Relaxed structures from a DFT study of amorphous Rh35Ti65; melt-quenched

They can include metastable forms, forms that only their symmetry keeps from distorting, and reference structures, such as a clean host or a free molecule. Many lattices were held, and may come from another functional. Learned potentials proposed many of the starting structures, and made any amorphous part.

A cell of the glass (49 Rh and 91 Ti atoms), relaxed in PBEsol with its volume free:
140
Lattice="12.9476 0 0 0 12.9476 0 0 0 12.9476" pbc="T T T"
Ti 10.168 1.409 0.048
Rh 0.927 5.321 0.346
Ti 5.388 10.992 0.535
Rh 0.168 1.332 0.59
Ti 2.831 1.493 0.583
Rh 3.077 10.046 0.713
Rh 7.499 2.453 0.834
Ti 5.406 3.734 0.931
Ti 9.67 11.726 0.936
Rh 9.78 4.152 1.012
Ti 1.294 11.941 1.079
Ti 3.184 5.614 1.282
Ti 5.576 0.787 1.505
Rh 11.647 7.902 1.507
Rh 6.442 6.218 1.626
Ti 9.279 6.734 1.611
Ti 4.358 8.045 1.632
Ti 6.961 8.74 1.603
Ti 1.348 7.809 1.716
Ti 0.933 3.255 1.936
Rh 9.308 9.373 2.071
Ti 12.068 10.296 2.184
Rh 3.548 12.371 2.24
Ti 12.097 5.565 2.3
Ti 7.219 11.48 2.301
Ti 11.622 0.178 2.365
Ti 8.727 1.028 2.421
Rh 3.445 3.028 2.421
Ti 7.879 4.271 2.623
Ti 10.87 2.822 2.771
Rh 4.911 10.064 2.917
Ti 2.267 10.092 3.163
Rh 6.042 2.682 3.313
Ti 4.991 5.178 3.392
Ti 1.534 0.882 3.523
Rh 3.12 7.43 3.634
Ti 1.763 5.423 3.693
Ti 9.695 11.302 3.662
Rh 10.062 5.202 3.767
Ti 7.938 7.278 3.766
Ti 4.501 0.929 4.016
Rh 0.29 8.057 3.961
Ti 10.732 8.256 3.95
Rh 0.09 11.681 3.966
Rh 7.208 0.026 4.175
Rh 7.307 9.882 4.256
Ti 12.851 3.571 4.549
Ti 5.493 8.052 4.469
Rh 12.022 1.178 4.724
Rh 8.208 2.708 4.767
Ti 3.024 3.17 4.838
Rh 2.731 12.002 4.93
Ti 5.328 11.389 5.088
Ti 9.665 0.788 5.195
Ti 7.259 5.087 5.32
Ti 12.285 6.082 5.285
Rh 3.554 9.409 5.47
Ti 0.908 9.976 5.59
Ti 4.285 5.648 5.736
Ti 5.565 3.192 5.85
Ti 10.32 3.772 5.769
Ti 9.565 6.581 5.839
Rh 9.308 9.187 5.853
Ti 11.196 11.376 5.93
Ti 1.895 7.451 5.96
Ti 8.283 11.49 6.248
Rh 1.694 4.925 6.262
Ti 6.512 0.791 6.375
Rh 1.199 2.167 6.362
Ti 0.831 12.631 6.444
Rh 6.888 7.329 6.457
Ti 3.652 0.861 6.578
Ti 11.73 8.33 6.733
Ti 6.467 9.689 7.066
Ti 11.414 1.634 7.2
Ti 8.307 2.517 7.277
Ti 4.491 8.074 7.337
Ti 12.653 4.1 7.428
Ti 3.49 11.063 7.373
Ti 3.518 3.464 7.671
Rh 8.305 5.296 7.759
Rh 10.989 6.157 7.882
Rh 12.659 10.322 7.887
Rh 5.741 12.067 7.937
Ti 5.771 5.403 7.988
Ti 8.877 8.114 8.007
Rh 9.328 12.831 7.972
Rh 3.271 6.035 8.19
Ti 0.685 6.578 8.289
Ti 1.926 9.087 8.366
Rh 5.441 2.134 8.542
Ti 10.295 10.403 8.474
Ti 10.219 3.874 8.574
Ti 1.532 1.414 8.682
Rh 1.644 11.836 8.965
Ti 12.009 12.618 8.957
Rh 1.587 4.095 9.236
Rh 4.809 9.803 9.248
Ti 7.796 10.735 9.231
Ti 7.153 0.547 9.489
Ti 3.96 12.905 9.599
Ti 9.803 1.508 9.682
Ti 12.259 2.667 9.741
Ti 7.375 3.489 9.656
Ti 11.428 7.978 9.742
Ti 6.73 8.251 9.869
Ti 3.943 7.477 10.009
Ti 9.148 6.11 10.051
Ti 4.505 4.285 10.285
Ti 12.172 5.279 10.353
Rh 6.581 5.772 10.371
Rh 1.11 8.093 10.377
Rh 3.21 2.032 10.509
Rh 9.372 8.928 10.529
Ti 12.617 10.488 10.684
Ti 5.829 11.45 10.858
Ti 2.125 5.646 11.019
Ti 2.862 10.37 11.009
Ti 9.782 11.892 11.023
Rh 11.867 0.829 11.189
Rh 10.009 3.875 11.156
Ti 1.32 12.922 11.276
Rh 8.108 1.953 11.382
Ti 1.158 2.903 11.596
Ti 5.502 1.723 11.652
Rh 5.228 8.936 11.985
Ti 10.318 6.404 12.311
Ti 12.768 7.311 12.282
Rh 7.842 7.453 12.339
Ti 7.781 10.053 12.266
Rh 3.788 12.521 12.29
Ti 7.803 4.748 12.434
Ti 5.225 6.41 12.359
Ti 2.732 7.835 12.408
Rh 3.371 3.859 12.529
Ti 10.609 9.38 12.636
Ti 7.524 12.792 12.608
Ti 11.901 3.701 12.81
Rh 0.56 9.653 12.854
Rh 11.907 11.851 12.913

A cell of the glass (49 Rh and 91 Ti atoms), relaxed in PBEsol with its volume free:
140
Lattice="12.9412 0 0 0 12.9412 0 0 0 12.9412" pbc="T T T"
Ti 10.243 12.853 0.04
Rh 7.673 9.11 0.127
Rh 4.812 1.714 0.328
Rh 0.464 3.501 0.251
Rh 9.141 5.311 0.382
Ti 11.603 5.71 0.433
Ti 5.252 6.15 0.384
Rh 3.397 7.886 0.359
Ti 12.449 8.401 0.419
Ti 10.291 3.011 0.491
Ti 2.094 10.1 0.63
Ti 4.571 12.294 0.613
Ti 7.455 11.701 0.657
Ti 12.596 11.489 0.828
Ti 1.424 6.347 0.993
Ti 5.086 9.707 1.099
Ti 2.013 0.397 1.168
Ti 9.82 7.872 1.223
Ti 12.31 1.337 1.294
Ti 2.718 3.374 1.296
Rh 9.52 10.82 1.721
Rh 9.128 1.009 1.878
Ti 5.288 3.661 2.016
Ti 6.631 1.122 2.239
Rh 3.537 5.65 2.203
Ti 7.58 6.403 2.215
Ti 7.99 3.569 2.259
Ti 12.924 4.423 2.523
Rh 5.301 7.676 2.537
Rh 3.164 11.379 2.573
Ti 10.184 5.194 2.737
Ti 12.285 7.182 2.73
Ti 7.5 9.414 2.723
Rh 0.459 9.736 2.738
Ti 2.397 8.282 2.833
Rh 5.834 11.633 2.88
Ti 4.11 1.322 2.991
Rh 1.07 2.244 2.973
Ti 11.046 9.534 3.104
Rh 0.49 12.392 3.083
Ti 10.893 12.526 3.071
Ti 10.957 2.666 3.213
Rh 9.5 7.386 3.726
Rh 1.304 6 3.81
Ti 8.132 12.1 3.754
Ti 5.821 5.452 3.997
Ti 3.177 3.737 4.108
Ti 4.711 9.39 4.144
Ti 8.779 1.794 4.398
Ti 2.034 0.809 4.609
Ti 6.063 2.945 4.585
Ti 2 10.676 4.631
Ti 8.39 4.82 4.695
Ti 3.651 6.541 4.727
Rh 9.022 9.987 4.749
Ti 11.64 5.859 4.942
Ti 7.185 7.684 4.862
Ti 4.265 12.129 4.884
Rh 6.338 0.524 5.017
Ti 12.295 0.939 5.004
Ti 0.433 3.593 5.195
Ti 12.254 10.847 5.244
Ti 0.482 8.107 5.294
Rh 10.731 3.73 5.571
Rh 10.206 12.587 5.565
Ti 10.683 8.344 5.772
Rh 3.959 1.708 5.922
Ti 6.665 10.543 5.87
Rh 2.838 8.278 6.017
Rh 4.411 4.549 6.276
Rh 1.462 5.605 6.43
Rh 9.263 6.377 6.462
Rh 8.053 2.852 6.621
Ti 5.297 8.08 6.702
Rh 4.154 10.477 6.72
Ti 7.887 0.235 6.868
Ti 10.407 1.756 6.908
Ti 6.665 5.511 6.891
Ti 9.718 10.669 7.023
Ti 2.283 12.783 6.985
Rh 0.463 1.576 7.164
Ti 1.557 10.146 7.162
Ti 2.403 3.304 7.296
Ti 12.038 6.571 7.438
Ti 7.922 8.461 7.411
Rh 12.159 9.492 7.537
Ti 5.185 12.674 7.547
Ti 5.686 2.557 7.581
Ti 12.406 3.842 7.81
Ti 12.275 12.182 7.803
Ti 9.571 4.374 7.92
Ti 3.674 6.237 7.97
Rh 1.314 7.827 8.2
Rh 7.786 11.102 8.462
Rh 10.104 8.062 8.556
Rh 9.977 12.784 8.634
Rh 3.79 1.453 8.949
Ti 5.666 10.185 8.948
Ti 3.418 8.838 9.016
Rh 3.181 11.482 9.046
Rh 7.184 3.928 9.074
Ti 1.259 5.533 9.19
Rh 5.948 7.55 9.177
Ti 11.687 1.672 9.328
Ti 8.447 1.802 9.29
Ti 8.329 6.461 9.325
Ti 1.346 0.341 9.507
Rh 1.246 2.93 9.642
Ti 3.787 3.995 9.566
Rh 11.094 5.531 9.564
Ti 10.577 10.236 9.592
Rh 6.539 0.299 9.661
Ti 0.878 10.422 9.653
Ti 12.335 8.004 9.832
Ti 8.06 9.177 10.365
Ti 6.031 5.392 10.613
Ti 5.699 2.405 10.743
Rh 3.741 6.443 10.663
Ti 11.82 12.3 10.735
Ti 8.646 12.081 10.797
Ti 4.377 12.701 10.823
Ti 12.205 3.762 11.003
Ti 8.922 4.248 11.02
Rh 10.103 1.773 11.215
Ti 1.879 8.016 11.272
Ti 10.18 7.386 11.381
Ti 5.352 8.462 11.431
Rh 12.918 6.279 11.475
Rh 3.594 10.201 11.457
Rh 6.359 11.071 11.488
Ti 2.708 1.948 11.633
Rh 12.56 9.998 11.629
Ti 1.732 12.066 11.743
Rh 0.093 1.18 11.796
Ti 2.022 4.829 11.757
Ti 7.671 6.849 12.045
Rh 4.341 4.107 12.182
Ti 10.012 10.115 12.277
Ti 7.729 1.44 12.402
Rh 6.936 3.777 12.832

A cell of the glass (49 Rh and 91 Ti atoms), relaxed in PBEsol with its volume free:
140
Lattice="12.9546 0 0 0 12.9546 0 0 0 12.9546" pbc="T T T"
Ti 11.083 7.677 0.044
Rh 2.727 4.627 0.138
Rh 6.797 5.601 0.14
Rh 7.316 9.223 0.245
Ti 12.429 1.235 0.435
Rh 0.31 11.857 0.61
Ti 3.571 11.865 0.598
Ti 3.908 2.43 0.909
Rh 0.519 8.063 0.881
Ti 9.622 1.605 1.043
Ti 11.324 3.86 0.995
Rh 9.691 5.703 0.994
Ti 2.915 7.179 1.015
Ti 6.8 2.718 1.266
Ti 6.073 10.982 1.374
Rh 10.618 12.278 1.452
Ti 1.227 3.254 1.773
Ti 4.752 5.045 1.768
Ti 5.875 7.63 1.808
Rh 7.804 0.178 1.902
Ti 1.935 0.629 2.049
Ti 8.953 7.819 1.982
Ti 11.842 9.746 1.96
Ti 3.668 9.489 2.219
Ti 8.949 10.616 2.302
Rh 1.144 5.697 2.379
Ti 7.559 5.123 2.535
Ti 11.736 6.72 2.516
Rh 1.527 10.628 2.519
Ti 5.141 0.614 2.585
Rh 11.731 1.794 2.838
Rh 9.462 3.463 2.795
Ti 12.619 12.402 3.021
Rh 5.527 3.385 3.347
Rh 7.104 9.492 3.324
Rh 3.412 7.046 3.417
Ti 1.139 8.353 3.479
Rh 4.893 11.199 3.608
Ti 12.352 4.059 3.738
Ti 9.673 0.198 3.832
Rh 3.205 1.974 3.778
Ti 2.976 4.542 3.919
Ti 7.55 2.04 4
Rh 10.802 10.858 4.019
Rh 7.394 7.056 4.144
Ti 7.129 11.991 4.222
Ti 2.729 12.307 4.169
Ti 10.012 5.614 4.286
Rh 11.78 8.336 4.384
Ti 0.794 1.575 4.533
Ti 5.14 8.712 4.656
Ti 9.327 8.577 4.798
Ti 5.411 5.857 4.909
Ti 0.598 6.088 4.87
Rh 2.827 9.706 4.875
Rh 5.381 0.76 5.066
Ti 10.207 2.613 5.083
Rh 7.686 4.336 5.058
Ti 0.337 10.943 5.112
Rh 11.697 0.291 5.395
Ti 5.019 3.173 5.818
Rh 1.757 3.538 5.777
Ti 2.987 7.352 5.828
Rh 8.689 10.879 5.827
Rh 8.118 0.627 6.212
Ti 4.976 11.371 6.218
Ti 11.125 6.9 6.435
Ti 6.983 9.188 6.427
Ti 3.117 1.169 6.5
Ti 12.239 3.961 6.486
Ti 8.207 6.517 6.484
Ti 0.774 8.611 6.537
Ti 11.305 9.802 6.509
Rh 2.297 11.793 6.557
Rh 9.832 4.607 6.937
Ti 3.55 5.128 6.929
Ti 7.835 2.983 7.094
Rh 0.829 5.937 7.25
Ti 10.227 12.233 7.238
Ti 0.267 1.088 7.307
Rh 10.532 1.875 7.415
Ti 5.998 0.912 7.519
Rh 6.292 5.072 7.532
Ti 5.111 7.32 7.631
Ti 3.319 9.568 7.624
Ti 9.232 9.112 7.905
Rh 12.895 11.124 7.949
Ti 1.849 3.429 8.232
Ti 7.43 11.609 8.156
Ti 2.325 7.194 8.623
Ti 12.08 7.994 8.552
Ti 5.013 3.27 8.685
Rh 7.373 7.505 8.74
Rh 11.738 5.451 8.829
Rh 5.968 9.749 8.771
Ti 4.588 11.823 8.82
Rh 3.423 1.409 8.922
Ti 1.857 12.446 8.903
Ti 8.987 1.103 9.146
Ti 11.975 3.051 9.089
Ti 9.496 6.509 9.076
Ti 11.843 0.208 9.452
Ti 9.416 3.855 9.486
Rh 4.2 5.535 9.592
Ti 1.203 9.612 9.557
Rh 7.207 2.928 9.735
Ti 11.157 10.488 9.693
Ti 4.028 8.602 10.149
Rh 9.014 11.846 10.126
Ti 6.418 0.496 10.248
Ti 0.968 5.061 10.218
Ti 6.777 5.439 10.165
Ti 0.928 1.739 10.332
Rh 10.346 8.249 10.594
Ti 8.15 9.579 10.611
Rh 3.16 10.879 10.757
Ti 3.121 3.511 10.905
Ti 12.946 7.573 10.956
Rh 6.243 7.843 11.125
Ti 3.712 0.506 11.161
Ti 0.712 12 11.249
Ti 11.046 5.259 11.312
Ti 10.749 2.292 11.424
Rh 2.358 7.121 11.408
Ti 5.716 11.116 11.406
Ti 5.647 3.315 11.839
Rh 12.365 9.868 11.924
Ti 10.85 12.33 11.918
Rh 8.183 1.43 11.963
Ti 4.599 6.117 12.044
Ti 8.55 7.083 11.989
Rh 0.195 3.394 12.088
Ti 8.572 3.964 12.288
Ti 1.918 9.656 12.537
Rh 1.86 1.251 12.631
Ti 8.181 11.852 12.625
Ti 4.608 9.067 12.761
Ti 5.805 0.491 12.926
Rh 9.879 9.913 12.893
Ti 0.349 5.71 12.953
